Calculated properties

UPtPb in P-62m
functional: DFT (PBEsol)
density: 15.90 g/cm³
mean distance to the nearest neighbour: 2.903 Å
lattice constant a: 7.560 Å
lattice constant c: 4.053 Å
mean distance from the Pb site to its 4 nearest neighbours: 2.830 Å

Co2Sn3 intermetallic in P-4c2, +2% biaxial strain in the (001) plane, other dimensions held
functional: DFT (PBEsol)
density of states within about 0.4 eV of the Fermi level: 0.718 states/eV per atom
mean in-plane stress, positive in tension: 5.142 GPa

calcium magnesium oxide CaMgO4 in R-3, P-1 order with 50% unlike pairs
functional: TM
remark: doubtful: it includes the strain energy of another functional's geometry
energy relative to the P21/c order: 32.59 meV/atom

In5Ga3P4As4 in Cm, +0.5% biaxial strain in the (010) plane
functional: HSE06 hybrid DFT
calculated smallest direct gap: 0.968 eV
energy relative to the unstrained cell: 0.921 meV/atom
mean in-plane stress, positive in tension: 0.856 GPa

V5WFe4 in P4/mmm
functional: PBEsol+DMFT
largest lasting moment of a d shell in the paramagnet: 0.684 μB
largest instantaneous moment of a d shell: 1.882 μB
mass enhancement of the quasiparticles: 1.692

RhPtAl2 intermetallic in Fm-3m, on the lattice of RhNiAl2
functional: HSE12s
density of states within about 0.2 eV of the Fermi level: 0.472 states/eV per atom
mean Fermi velocity: 6.780 10⁵ m/s

Ti2Ag5 intermetallic in I4/mmm, +1.5% uniaxial strain along [100]
functional: r2SCAN meta-GGA
volume: 17.3 Å³/atom

V4TiSSe9 in P3m1
functional: DFT-LDA
calculated band gap: 0.00 eV

Cu2CdSnSeTe3 in P1
functional: MACE-MPA-0 (machine-learned potential)
formation energy: -0.27 eV/atom

Sc4AlSiNO8 in P21/c, on the lattice of Y4AlSiNO8
functional: r2SCANh
calculated band gap: 4.87 eV

Cd2Mg3S3Se2 in Imm2, +0.8% biaxial strain in the (010) plane
functional: DFT (PBEsol)
electron effective mass: 0.18 m_e

Li2InBiCl6 in R-3
functional: mBJ
calculated smallest direct gap: 3.499 eV

InGa5Al2As8 in C2, at 4.5 GPa
functional: GLLB-SC
electron effective mass: 0.11 m_e

titanium iron oxide Ti3FeO6 in Cmc2_1
functional: r2SCAN meta-GGA
remark: doubtful: the gap is so narrow that the bands may be inverted
electron effective mass: 5.43 m_e

Ga4AlAsP4 in Imm2, +2.25% shear strain between [100] and [010]
functional: SCAN+rVV10
remark: doubtful
electron effective mass: 0.37 m_e

Hf4TiS5Se5 in P3m1
functional: SevenNet-0+D3(BJ) (machine-learned potential)
volume: 22.0 Å³/atom